Computed values

Ir2TiLi (Fm-3m) by GGA-PBEsol -> density 13.76 g/cm³, mean distance to the nearest neighbour 2.582 Å, lattice constant a 5.964 Å, mean distance from the Ir site to its 8 nearest neighbours 2.582 Å
Pb4Pd (Ccce), +1% axial strain in the [010] direction by GGA-PBEsol -> volume 27.0 Å³/atom